formula  symmetry  system  functional  remark  surface energy σ [J/m²]
Sc6S5  C2/m  (110) surface, 10.3 Å film  HISS  doubtful: it includes the strain energy of another functional's geometry  1.2
CdSnAsSb  R3m  (11-20) facet, 4.4-Å-thick slab  MS-PBEl  doubtful: it includes the strain energy of another functional's geometry  0.3
HfTa₅W₆  Immm  (001) facet, 20.5-Å-thick slab  PBEsol  -  3.1
HfCoSi  Pnma  (001) surface, 10.5 Å film  PBEsol  -  2.9